Calculated properties

Task: estimate the r2SCAN-L result for Nb2CrCu (Fm-3m).
Answer: density of states within about 0.2 eV of the Fermi level 0.849 states/eV per atom

Task: estimate the AM05 result for SrNiRuGe2 (I-4m2).
Answer: energy of formation -0.49 eV per atom

Q: What does PET-OMat-S (machine-learned potential) give for CrCo3 (Pm-3m)?
A: The highest zone-centre vibration of the computed cell is 296.6 cm⁻¹.

Q: What does HSE06 hybrid DFT give for ordered AuSn0.25Ge0.75As (P1)?
A: The mean electron mass is 0.13 electron masses.

Task: estimate the HSE06 hybrid DFT result for fluorite-type barium fluoride (initially C2/m).
Answer: calculated band gap 8.76 eV
Measurements on it find a band gap of 10.5 eV.

Task: estimate the r2SCAN+rVV10 result for MoN2F4 (P-1) (remark: without LO-TO splitting).
Answer: top optical phonon 2418 cm⁻¹

Q: What does HSE06 hybrid DFT give for ordered Rb0.5K0.25Na0.25AuSe0.5S0.5 (Imm2)?
A: The volume is 31.3 Å³ per atom.

Q: What does HSEsol give for MnZnSe2 (P-4m2) (remark: not the ground state)?
A: The largest spin moment on one atom is 4.518 μB.

Q: What does DFT-LDA give for TiSiC2 (P-4m2) (at p = 10 GPa)?
A: The volume is 10.9 Å³ per atom.

Q: What does EAM (force field) give for TaPd6Al (P4/mmm)?
A: The bulk modulus is 150 GPa.

Task: estimate the BEEF-vdW result for AlBN2 (Pmn21) (-0.5% biaxial strain in the (001) plane).
Answer: volume 8.1 Å³ per atom

Task: estimate the DFT (PBEsol) result for rubidium hydrosulfide (RbHS) (Cmcm) (at p = 6 GPa) (remark: without LO-TO splitting).
Answer: top optical phonon 2590 cm⁻¹

Q: What does r2SCAN+D4 give for Lu3CuO6 (P-1) (remark: doubtful)?
A: The hole mass (harmonic mean over directions) is 1.335 m_e.

Q: What does PET-OMat-S (machine-learned potential) give for K2YBiSeS3 (Pm)?
A: The shear modulus (Hill average) is 24.02 GPa, the Young's modulus (Hill average) is 59.56 GPa, the highest zone-centre vibration of the computed cell is 242.7 cm⁻¹, the energy of mixing from K2YBiS4 and K2YBiSe4 in the P2/m structure is 7.27 meV/atom, the Poisson's ratio (Hill average) is 0.240 and the longitudinal speed of sound in a polycrystal is 4.136 km/s.

Q: What does HSE06 hybrid DFT give for Ag3As11 (Cm)?
A: The volume is 25.2 Å³ per atom.

Task: estimate the HSE06 hybrid DFT result for ZrCoNiSi2 (I-4m2) (-1% uniaxial strain along [001]).
Answer: lowest optical phonon at the zone centre (negative if imaginary) 166.7 cm⁻¹

Task: estimate the r2SCAN meta-GGA result for SrPbCdO2ICl (Cm) (at the lattice parameters of CaPbCdO2ICl).
Answer: mean distance to the nearest neighbour 2.415 Å and mean distance from the Sr site to its 3 nearest neighbours 2.398 Å

Q: What does optB88-vdW give for Pt3SeS3Te2 (P3m1) (+2.4% (0001) biaxial strain)?
A: The density of states within about 0.2 eV of the Fermi level is 0.413 states/eV per atom.

Q: What does HSE12s give for HfTeH2 (R3m)?
A: The calculated band gap is 0.77 eV.

Task: estimate the r2SCAN+D3(BJ) result for SrTa2S6 (P-31m).
Answer: hole mass (harmonic mean over directions) 0.686 m_e

Q: What does r2SCAN meta-GGA give for CdHg2S2Se (C2)?
A: The energy of formation is -0.42 eV per atom.

Q: What does HSE06 hybrid DFT give for ordered Sr0.5Ca2.5GeO (I4/mmm) (remark: doubtful: the cell and its end members may not have kept one structure)?
A: The energy of mixing from Ca3GeO and Sr3GeO in the Pm-3m structure is 14.59 meV/atom.

Task: estimate the PET-MAD-S 1.6 (machine-learned potential) result for ordered WGe0.2Si0.8 (P4/mmm).
Answer: bulk modulus 233 GPa

Q: What does MACE-MPA-0 (machine-learned potential) give for Ba2Bi2O2S3 (C2/m)?
A: The bulk modulus is 38 GPa.

Q: What does r2SCANh give for In4As2NP (Cm) (at 0.5 GPa)?
A: The calculated smallest direct gap is 0.196 eV.

Q: What does DFT-LDA give for YCrF6 (Fm-3m) (remark: doubtful)?
A: The mean electron mass is 1.36 electron masses.

Q: What does DFT (PBEsol) give for Cs2SrH4 (I4/mmm)?
A: The elastic Debye temperature is 196.0 K.

Task: estimate the HISS result for ordered Ba0.5Sr0.5Se0.5Te0.5 (R3m).
Answer: calculated band gap 2.71 eV

Q: What does HSE06 hybrid DFT give for SrNbNO2 (P4mm) (at the lattice parameters of BaNbNO2)?
A: The mean distance to the nearest neighbour is 2.062 Å and the mean distance from the Sr site to its 12 nearest neighbours is 2.995 Å.

Task: estimate the HISS result for AgCd2GaTe4 (Pmn21).
Answer: calculated smallest direct gap 1.839 eV and hole mass (harmonic mean over directions) 0.299 m_e

Q: What does r2SCAN+rVV10 give for Sc2CuAuC (P4/mmm) (at 4 GPa)?
A: The calculated band gap is 0.00 eV.

Task: estimate the r2SCAN meta-GGA result for NaNbO2 (P63/mmc).
Answer: mean lattice thermal conductivity at 300 K 29.23 W/(m K), lattice thermal conductivity across the c axis at 300 K 39.69 W/(m K), lattice thermal conductivity along the c axis at 300 K 8.292 W/(m K) and mean lattice thermal conductivity at 300 K with a single isotope of each element 29.24 W/(m K)